First-principles data

- Al4As3N [Pmm2]: PET-OMat-S (machine-learned potential) (remark: without LO-TO splitting) ω_max(Γ) 604 cm-1